Computed values

| Formula | Space group | Case | Theory | Remark | Result |
|---|---|---|---|---|---|
| rhombohedral In3Ga2N4As | R3m, rhombohedral | - | PBE | - | density ρ 6.157 g/cm^3; mean NN distance 2.140 Å; a-axis length 3.578 Å; lattice parameter c 44.87 Å; ⟨d⟩ from the N site to its 4 NNs 2.165 Å |
| tetragonal CdMnSeTe | I-4m2, tetragonal | - | PBE | not the ground state | density ρ 5.055 g/cm^3; mean NN distance 2.655 Å; a-axis length 8.891 Å; lattice parameter c 12.43 Å; ⟨d⟩ from the Mn site to its 4 NNs 2.654 Å |
| hexagonal AlBAs2 | P-6m2, hexagonal | - | PBE+D3(BJ) | - | density ρ 3.711 g/cm^3; mean NN distance 2.190 Å; a-axis length 3.794 Å; lattice parameter c 6.735 Å; ⟨d⟩ from the As site to its 3 NNs 2.190 Å |
| Cu3GeO4 | Cm | - | rVV10 | - | density ρ 5.838 g/cm^3; mean NN distance 1.951 Å; a-axis length 5.335 Å; lattice parameter b 3.854 Å; lattice parameter c 9.373 Å; cell angle beta (conventional cell) 105.0 ° |
| MgIrAs2 | R3m | - | PBE | - | density ρ 6.351 g/cm^3; mean NN distance 2.425 Å; a-axis length 4.065 Å; lattice parameter c 20.09 Å; ⟨d⟩ from the Ir site to its 4 NNs 2.394 Å |
| LaFeSi | I41md | - | PBE | - | density ρ 5.932 g/cm^3; mean NN distance 2.626 Å; a-axis length 4.209 Å; lattice parameter c 14.09 Å; ⟨d⟩ from the Fe site to its 3 NNs 2.389 Å |
| Al3B5N8 | Imm2 | at 1.5 GPa | PBE+D3(BJ) | - | density ρ 2.939 g/cm^3; mean NN distance 1.576 Å; distance from aluminum to the closest atom in its first coordination shell 1.685 Å; longest Al bond length in the first coordination shell 1.777 Å; relative volume change -16.52 % |
| ZrCrN2 | R-3m | - | PBEsol | - | density ρ 7.087 g/cm^3; mean NN distance 2.131 Å; a-axis length 3.136 Å; lattice parameter c 14.13 Å; ⟨d⟩ from the Cr site to its 6 NNs 2.099 Å |
| tetragonal BaMg2PAs | P4mm, tetragonal | - | r2SCAN | - | density ρ 3.350 g/cm^3; mean NN distance 2.682 Å; a-axis length 4.480 Å; lattice parameter c 7.207 Å; ⟨d⟩ from the Mg site to its 4 NNs 2.648 Å |
| WS3 | I4/mcm | at 3 GPa | rev-vdW-DF2 | - | density ρ 5.604 g/cm^3; mean NN distance 2.255 Å; closest interatomic contact involving tungsten 2.309 Å |
| hexagonal KY3S3TeSe | P-6, hexagonal | - | PBEsol | - | density ρ 2.866 g/cm^3; mean NN distance 2.651 Å; a-axis length 9.750 Å; lattice parameter c 4.282 Å; ⟨d⟩ from the K site to its 3 NNs 2.867 Å |
| SbBP2 | P3m1 | - | PBE | - | density ρ 4.001 g/cm^3; mean NN distance 2.168 Å; a-axis length 3.437 Å; lattice parameter c 7.891 Å; ⟨d⟩ from the Sb site to its 4 NNs 2.761 Å |